Calculations on an Ag interstitial defect in 4H-SiC (P6₃mc) (4H polytype, charge 0, spin 1/2, about Cs symmetry, nucleus: Si with 4 C at 1.85 to 1.91 Å and 1 Si at 2.44 Å, 2.44 Å from the atom with the most spin) with HSE06 (remark: this charge is never the stable one; the isotropic part lacks core polarization) yield an isotropic part of the ²⁹Si hyperfine tensor of -24.4 MHz and an anisotropic part b of the silicon-29 hyperfine interaction (where A∥ = a + 2b) of -0.65 MHz.